HgTeSeS [No. 12] was studied in HLE16 (remark: doubtful), where its average high-frequency dielectric constant equals 11.14 and its directionally averaged long-wavelength refractive index equals 3.338.
Within PET-OMat-S (machine-learned potential), ordered Sn₀.₂₅Ge₀.₁₂₅Si₀.₆₂₅ [No. 156] is found to have a lowest zone-centre optic mode frequency (negative when imaginary) of 46.01 cm⁻¹.